Calculated properties

monoclinic NiZn₅O₆ (C2/m), under +4.5% shear between [100] and [010] by r2SCAN meta-GGA => largest atomic spin magnetic moment 1.658 μB, strain-induced change in total energy 4.916 meV/atom, shear stress 3.642 GPa